{"formula": "TmCoC2", "sg": "Amm2", "xc": "r2SCAN", "formation energy per atom [eV/atom]": -0.43}
{"formula": "TlSbBr₆", "sg": "C2/c, No. 15", "xc": "r²SCAN+rVV10", "4p-projected electron count per Br site in the occupied bands": 5.3, "VBM-referenced center of mass of the occupied Br 4p partial DOS [eV]": -1.49}
{"formula": "V₂Fe₃Pt₄", "sg": "C2/m, No. 12", "xc": "r2SCAN", "local magnetic moment on V [μ_B]": -1.67}
{"formula": "ZnFeVO₄", "sg": "C2/m, No. 12", "xc": "r²SCAN+U shifted to the HSE06 gap", "calculated onset–gap separation (E_onset − E_gap) [eV]": 0.09, "lowest photon energy with direct absorption coefficient α_dir ≥ 10 μm⁻¹ [eV]": 2.40, "direct-transition absorption coefficient α(589 nm) [per μm]": 6.7, "photovoltaic efficiency limit of a 0.5 μm film from direct optical transitions [%]": 24.2}